First-principles data

tetragonal Ba1 N1 Nd1 O1 (P4/nmm) by DFT (r2SCAN) → formation energy -2.05 eV per atom
cubic In1 Nb2 O6 Sr1 (Fm-3m) by DFT (r2SCAN) → bulk modulus 193 GPa
Zr4Co7Sn4 (P-43m) by DFT (r2SCAN) → net magnetic moment 0.45 μB per atom
(101)-oriented tetragonal lead(II) selenate surface (I4<sub>1</sub>/a) by DFT (r2SCAN) → surface energy 0.36 J/m²
tetragonal gadolinium orthovanadate (I4<sub>1</sub>/amd), ion: H, by: interstitial, directions: 1 by a search for hops corrected in HSE06 (with a learned potential, which alone relaxed some or all structures) → migration barrier for interstitial H along the easiest path, by HSE06 0.36 eV
(10-11)-oriented hexagonal Pt3 Sn1 surface (P6<sub>3</sub>/mmc) by DFT (r2SCAN) → surface energy 1.42 J/m²
monoclinic Cd3 In1 Li1 S5 (Pm) by hybrid DFT (HSE06) → theoretical least direct gap 1.96 eV, theoretical band gap with spin-orbit coupling 1.96 eV
trigonal Al1 Ge1 Te1 Y1 (P-3m1) by r2SCAN+rVV10 → bulk modulus 38 GPa
(001)-oriented orthorhombic B4 Ta1 Ti2 surface (Imm2) by DFT (r2SCAN) → surface energy 3.28 J/m²
cubic Cu7 Ir1 Pd12 Pt12 (Pm-3m) by DFT (r2SCAN) → formation energy -0.07 eV per atom
2H-niobium(IV) sulfide (P6<sub>3</sub>/mmc), scheme: MBD-FI, parts: layers by HSE06 without dispersion (on r2SCAN+rVV10's structures) → exfoliation energy in HSE06 without a dispersion term -2.7 meV/Å²
(01-11)-oriented trigonal Nb5 Os2 W1 surface (P3<sub>1</sub>21) by DFT (r2SCAN) → surface energy 3.04 J/m²